Calculations on Sm2TiO5 (Pnma) with HSE06 (remark: 4f levels left out) yield a computed energy band gap of 5.19 eV. Experiment gives Sm2TiO5 (Pnma) an optical gap of 4.7 eV (film, 298 K, oxidised Sm/TiO2 bilayer on quartz, Tauc plot). With HSE06, we obtain for KPbPtBr6 (P1) a computed energy band gap of 1.49 eV. Calculations on monoclinic Ag₂SiF₈ (C2/m) with HSE06 yield a computed energy band gap of 2.55 eV. With HSE06, we obtain for PbNpIrO6 (P-31c) a computed energy band gap of 1.44 eV. Calculations on orthorhombic NaTeBr₄ (Cccm) with HSE06 yield a computed energy band gap of 0.00 eV. With HSE06, we obtain for Ca2N2Br (C2/c) a computed energy band gap of 0.00 eV. With r²SCAN, we obtain for tetragonal NiPt₄Cu₄ (I4/mmm) a computed energy band gap of 0.00 eV. Calculations on orthorhombic NaAgSnCl₄ (Imma) with HSE06 yield a computed energy band gap of 3.57 eV. With HSE06, we obtain for rhombohedral Tl₂U₃NpO₁₂ (R3̄m) a computed energy band gap of 2.71 eV. With HSE06, we obtain for triclinic C₅H₁₁Cl₂O₃V (P1̄) a computed energy band gap of 3.54 eV. Calculations on half-Heusler CoMnTe with HSE06 yield a computed energy band gap of 0.00 eV. Calculations on orthorhombic NaCa₂GaF₈ (Cmmm) with HSE06 yield a computed energy band gap of 8.57 eV. With HSE06, we obtain for trigonal SrCoAsO₆ (P312) a computed energy band gap of 2.11 eV. With r²SCAN, we obtain for monoclinic V₈Mn₂Co (C2/m) a computed energy band gap of 0.00 eV. Calculations on orthorhombic EuTiN₂ (Pmmn) with HSE06 yield a computed energy band gap of 0.00 eV. With HSE06, we obtain for triclinic TlMnF₆ (P1̄) a computed energy band gap of 3.25 eV.